First-principles data

Si2N2O [No. 36], carbon–nitrogen defect pair (CN–NO), charge +1, spin 1/2, about C1 symmetry, nucleus: Si with 3 N at 1.65 to 1.71 Å and 1 C at 1.83 Å, 1.71 Å from the atom with the most spin
functional: r2SCAN on HSE06 geometries
net spin on the atom (in its Voronoi cell): 0.032 electrons

P42/nmc tetragonal HfO2 containing 6.25% yttrium and 6.25% vanadium on the metal sites, zero stress, one Hf28Y2V2O64 special quasirandom structure (SQS)
functional: DFT (PBEsol)
remark: the same calculation in r2SCAN+rVV10 missed its lab check; the tetragonal cell is distorted, and is tetragonal only on average
energy relative to the polar Pca21 phase: -7.8 meV per formula unit

aminated (001) surface of monoclinic HfO2 with 3.8 bridging NH2 and 3.8 bridging OH groups per nm², C atom (bonded to H and 2 O) of intact adsorbed HCOOH, areal coverage of 0.95 per square nanometer
functional: r2SCAN on r2SCAN+rVV10 geometries
remark: the surface is metastable, as it has a lower form; at best metastable, as a reacted form is lower
Bader charge of C (ground state): 1.64 e

SiH4* → SiH3* + H* step on Co/Si-terminated CoSi(100) carrying 1.3 preadsorbed N,N'-diisopropylacetamidinate (iPr-amd) ligands per nm², 1.56 nm² cell, iPr-amd: N,N'-diisopropylacetamidinate
functional: rev-vdW-DF2
remark: the saddle has no imaginary mode on a rigid slab; the saddle is mainly another motion than the bond's breaking
Si-H distance in the transition state (breaking bond): 1.92 Å
net Bader charge on the adsorbate in the transition state: -0.15 e
zero-point correction to the forward barrier: -0.04 eV

amorphous In-Zn oxide (In:Zn = 1:5), O atom (bonded to 1 In and 3 Zn; 1.93 Å from the defect) at interstitial H (charge -1; as a hydroxyl; nearest metals Zn at 2.2 Å, Zn at 2.3 Å, Zn at 2.4 Å, Zn at 2.4 Å and Zn at 2.5 Å)
functional: DFT (r2SCAN)
remark: not checked against measurements; a learned potential made the glass; metals trap two of the electrons, and in HSE06 such forms are almost never as stable as charge +1; includes a lasting rearrangement of the glass; without the cell's charged background, about 0.2 eV higher per unit of positive charge; with the core hole its sign may differ
initial-state O 1s binding-energy shift (relative to its element's mean in the defect-free film): 0.26 eV
initial-state O 1s binding-energy shift (relative to the same atom without the defect): -0.49 eV

Rh [Fm-3m], cleavage through a sheet of Ni on Rh sites in the (111) plane, 4.0 Ni per nm² or 1 per 4 primitive cells of the plane, neutral cell, cut between atomic planes 2.19 Å apart
functional: PBEsol on rescaled r2SCAN geometries
remark: the same calculation in r2SCAN missed its lab check; may be of another magnetic state
change in the relaxed work of separation per Ni atom (its segregation energy from the crystal to the new surface, negative if it embrittles): -0.12 eV
relative change in the relaxed work of separation (from the pure crystal's): -1.6 %

MgAl2O4 in the amorphous state, one H2 molecule, guest stationary in the most stable position of one cell, its centre 2.34 Å from the nearest atom of the empty glass, nearest guest–host pair H–O at 2.23 Å
functional: r2SCAN+rVV10
remark: a learned potential made the glass
Bader charge of the molecule: -0.02 e
bond length in the molecule: 0.753 Å
largest displacement of an atom of the glass: 0.06 Å
strain energy of the glass: 0.03 eV

aqueous conversion of [V(C2H5O7P2)(OH)(H2O)3]⁻ (octahedral, triplet, ligand bound by 2 phosphoryl O, protonated at alcohol O and phosphoryl O) to [V(C2H6O7P2)(OH)2(H2O)2]⁻ (octahedral, triplet, ligand bound by 2 phosphoryl O, protonated at alcohol O and phosphoryl O ×2), balanced by liquid water; ligand, in any protonation state: 1-hydroxyethane-1,1-diphosphonate
functional: LC-ωPBE-D3(BJ)/SMD//B3LYP-D4 with no outer waters
remark: not checked against measurements
standard Gibbs energy change at 25 °C: 2.5 kJ/mol

gaseous Nb(NtBu)F3, name: (tert-butylimido)trifluoroniobium
functional: G0W0@ωB97X-D3(BJ)//ωB97X-D3(BJ)
remark: not checked against measurements
binding energy of occupied level 1 (counted from the highest, with levels of like energy grouped): 10.3 eV
binding energy of occupied level 2 (counted from the highest, with levels of like energy grouped): 12.7 eV
binding energy of occupied level 3 (counted from the highest, with levels of like energy grouped): 13.0 eV
binding energy of occupied level 4 (counted from the highest, with levels of like energy grouped): 13.5 eV
binding energy of occupied level 5 (counted from the highest, with levels of like energy grouped): 14.3 eV
binding energy of occupied level 6 (counted from the highest, with levels of like energy grouped): 14.7 eV

TaN [P-62m], ε-phase structure, in tension along [0001], other stresses relaxed
functional: DFT (r2SCAN)
remark: not checked against measurements; approximate; only a few wavevectors were tested
true stress at the first instability (by a soft phonon): 63.3 GPa
engineering tensile strain at the first instability: 17.9 %

amorphous In-Ga-Zn-O (In:Ga:Zn = 1:2:1), O atom (bonded to 2 Ga and 1 Zn; 2.90 Å from the defect) at an O vacancy holding one H (charge +1; as H on metal; the missing O was bonded to 2 In and 1 Ga; nearest metals Ga at 1.9 Å, In at 2.3 Å, In at 2.3 Å, Zn at 3.0 Å and In at 3.7 Å)
functional: DFT (r2SCAN)
remark: such values missed their lab check; a learned potential made the glass
quadrupole coupling C_Q of ¹⁷O: -4.84 MHz
field-gradient asymmetry η: 0.66

zinc-blende GaP, nitrogen–vacancy defect pair (NP–VP), charge -1, atom: N with 4 Ga at 2.02 to 2.08 Å, part of the defect
functional: r2SCAN ΔSCF
remark: such values missed their lab check; one k-point can split like atoms by about 0.3 eV
core-level N 1s binding-energy shift (relative to N on P's site at charge 0): -0.53 eV
initial-state part of the N 1s shift (relative to N on P's site at charge 0): -0.47 eV
final-state (screening) part of the N 1s shift (relative to N on P's site at charge 0): -0.06 eV